DFT results

Task: estimate the PBEsol+D3(BJ) result for ordered CuIn0.5Al0.5Te2 [I-4].
Answer: me* 0.07 m_e